Computed values

As dangling bond backed by one each of As, Ga and In, with an S atom added, near the interface of Al₂O₃ on As-terminated In₀.₅Ga₀.₅As(001), 0.9 Å deep in In₀.₅Ga₀.₅As, interface 1, top As-terminated In₀.₅Ga₀.₅As(001)/Al₂O₃ interface / DFT-r2SCAN (remark: one site in one model; one charge is only metastable; a lower structure may be missing; the passivant also bonds to other atoms; includes a wider rearrangement of the stack; the same calculation in HSE06 missed its lab check) / thermodynamic charge-state transition energy (+1/0) from the valence band top of In₀.₅Ga₀.₅As: -0.19 eV / thermodynamic charge-state transition energy (+1/-1) from the valence band top of In₀.₅Ga₀.₅As: -0.36 eV / thermodynamic charge-state transition energy (0/-1) from the valence band top of In₀.₅Ga₀.₅As: -0.54 eV